Q: What does HSE06 on r2SCAN geometries give for slip by 1/3[-12-10] on (10-10) in InP (P63mc) (between atomic planes 2.41 Å apart) (remark: not checked against measurements)?
A: The unstable stacking fault energy γ_usf with in-plane relaxation also allowed is 993 mJ/m².

Q: What does r2SCAN meta-GGA give for the γ-line for a rigid shift of 1/6[112̄] on the (111) plane of cubic Au1 Cu3 (Pm3̄m) (cut at d = 2.12 Å, in-plane biaxial strain ε_∥ = +2% (tension positive)) (remark: not checked against measurements)?
A: The γ_us (normal relaxation only) is 221 mJ/m², the fraction of the full slip at which the generalized stacking fault energy peaks, relaxed only along the normal is 0.6, the ideal shear strength (atoms relaxed only normal to the slip plane) is 3.67 GPa and the generalised stacking fault energy at complete slip, with relaxation restricted to the normal direction is 189 mJ/m².

Task: estimate the PBEsol on r2SCAN geometries result for the γ-line for a rigid shift of 1/2[11̄0] on the (111) plane of cubic Al1 N1 (F4̄3m) (shuffle-type slip plane) (remark: not checked against measurements).
Answer: γ_us (normal relaxation only) 2403 mJ/m²

Task: estimate the LDA on r2SCAN geometries result for the γ-line for a rigid shift of 1/2[11̄0] on the (111) plane of cubic Si (Fd3̄m) (shuffle set, n = 10×10²⁰ cm⁻³) (remark: not checked against measurements).
Answer: γ_us (normal relaxation only) 1339 mJ/m²

Task: estimate the LDA on r2SCAN geometries result for the γ-line for a rigid shift of 1/2[11̄1] on the (110) plane of cubic Al1 Ru1 (Pm3̄m) (remark: not checked against measurements).
Answer: γ_us (normal relaxation only) 1151 mJ/m² and generalised stacking fault energy at complete slip, with relaxation restricted to the normal direction 724 mJ/m²

Task: estimate the PBEsol on r2SCAN geometries result for the γ-line for a rigid shift of 1/2[11̄0] on the (110) plane of cubic Ag (Fm3̄m) (remark: not checked against measurements).
Answer: γ_us (normal relaxation only) 503 mJ/m²

Task: estimate the r2SCAN meta-GGA result for slip by 1/2[11-1] on (112) in W (Im-3m) (remark: not checked against measurements).
Answer: γ_us (normal relaxation only) 2019 mJ/m², fraction of the full slip at which the generalized stacking fault energy peaks, relaxed only along the normal 0.43 and ideal shear strength (atoms relaxed only normal to the slip plane) 29.36 GPa

Q: What does r2SCAN meta-GGA give for the γ-line for a rigid shift of 1/2[11̄0] on the (111) plane of cubic Al3 Sc1 (Pm3̄m) (cut at d = 2.43 Å, normal strain ε_⊥ = +3% (tension positive), with the work term of the constant normal stress included) (remark: not checked against measurements)?
A: The γ_us (normal relaxation only) is 840 mJ/m², the fraction of the full slip at which the generalized stacking fault energy peaks, relaxed only along the normal is 0.6, the ideal shear strength (atoms relaxed only normal to the slip plane) is 8.24 GPa and the generalised stacking fault energy at complete slip, with relaxation restricted to the normal direction is 480 mJ/m².

Task: estimate the HSE06 on r2SCAN geometries result for slip by 1/6[11-2] on (111) in C (Fd-3m) (in the glide set, under 3% compressive strain along the plane's normal, counting the work against that constant stress) (remark: not checked against measurements).
Answer: γ_us (normal relaxation only) 6675 mJ/m² and generalised stacking fault energy at complete slip, with relaxation restricted to the normal direction 562 mJ/m²

Task: estimate the HSE06 on r2SCAN geometries result for the γ-line for a rigid shift of 1/2[11̄0] on the (111) plane of cubic As1 Ga1 (F4̄3m) (shuffle set, n = 10×10²⁰ cm⁻³) (remark: not checked against measurements; the cell has little or no gap).
Answer: γ_us (normal relaxation only) 986 mJ/m²

Q: What does PBEsol on r2SCAN geometries give for the γ-line for a rigid shift of 1/3[1̄21̄0] on the (101̄0) plane of hexagonal C1 Si1 (P6₃mc) (slip plane in the smaller of the interplanar spacings, 0.89 Å) (remark: not checked against measurements)?
A: The γ_us (normal relaxation only) is 4285 mJ/m².

Task: estimate the RPBE on r2SCAN geometries result for slip by 1/2[1-10] on (111) in Pt (Fm-3m) (remark: not checked against measurements).
Answer: γ_us (normal relaxation only) 432 mJ/m²